Computed values

Within HSE06, cubic SnZr3O (space group Pm-3m, no. 221) (remark: without LO-TO splitting) is found to have a highest phonon wavenumber at q = 0 (without LO–TO splitting) of 463 cm^-1.